Computed values

HSE gives the (010) surface of orthorhombic CuPt$_2$ [Cmcm, No. 63] (11.5 Å film) a theoretical band gap of 0.00 eV.
r²SCAN gives orthorhombic CuPt$_5$ [Cmmm, No. 65] a theoretical band gap of 0.00 eV.